First-principles data

r²SCAN predicts that monoclinic Eu(OH)2·H2O [P21/m] has a mean net atomic charge of Eu from Bader analysis of 1.65 e, a mean net atomic charge of O from Bader analysis of -1.31 e and a mean net atomic charge of H from Bader analysis of 0.57 e. r²SCAN gives trigonal ZnGa8Al6 [P-3] a zinc 3d density of states at the Fermi energy per eV per zinc atom of 0.010, a gallium 4s density of states at the Fermi energy per eV per gallium atom of 0.063, a gallium 4p density of states at the Fermi energy per eV per gallium atom of 0.26 and an aluminum 3p density of states at the Fermi energy per eV per aluminum atom of 0.20. r²SCAN gives La2Sc2CSb2 [I4/mmm] an E_f of -1.15 eV/atom. r²SCAN predicts that tetragonal Sc2Mg2Co [I4/mmm] has an E_f of -0.19 eV/atom. r²SCAN predicts that K2B2S7 [C2/c] has a ratio of bulk modulus to shear modulus of 1.92, a longitudinal wave velocity of 4.03 km s⁻¹, a shear wave velocity of 2.23 km s⁻¹, a mean sound speed of 2.49 km s⁻¹, a Debye temp. of 260 K and a theoretical minimum κ_L of 0.58 W/m·K. r²SCAN gives tetragonal Mg2IrAu [P4/mmm] a density of states at the Fermi level with spin-orbit coupling of 0.22 per eV per atom. r²SCAN predicts that tetragonal Hf2PdCu3Al2 [P-4m2] has an absorption cross section per unit volume of a small sphere in water from 400 to 700 nm of 17 μm²/μm³ and an absorption cross section per unit volume of a small sphere in water from 700 to 1350 nm of 6.0 μm²/μm³. r²SCAN predicts that TiInBi [Ima2] has a titanium 3d density of states at the Fermi energy per eV per titanium atom of 1.06, an indium 5s density of states at the Fermi energy per eV per indium atom of 0.050, an indium 5p density of states at the Fermi energy per eV per indium atom of 0.28, a bismuth 6s density of states at the Fermi energy per eV per bismuth atom of 0.028 and a bismuth 6p density of states at the Fermi energy per eV per bismuth atom of 0.48.